Computed values

Crystal  System  Functional  Remark  log10 of the defect diffusion coefficient in cm²/s for charge state +2 at 100 °C  log10 of the defect diffusion coefficient in cm²/s for charge state +2 at 200 °C  log10 of the defect diffusion coefficient in cm²/s for charge state +2 at 300 °C  log10 of the defect diffusion coefficient in cm²/s for charge state +2 at 400 °C
V_O defect in amorphous InGaZnO4 generated with a cooling rate of 3 K/ps  168-atom cell, configuration 3  HSE06 + transition-state theory with r²SCAN prefactors  a learned potential made the glass; not checked against measurements  -18.9  -15.1  -12.7  -11.0